DFT-PBEsol predicts that tetragonal Pt3Nb2 [I4/mmm, #139] has an energy of formation of -0.55 eV per atom. DFT-HSE06 gives monoclinic Ni2BaSi2 [C2/m, #12] (remark: doubtful: it includes the strain energy of another functional's geometry) an energy of formation of -0.58 eV per atom.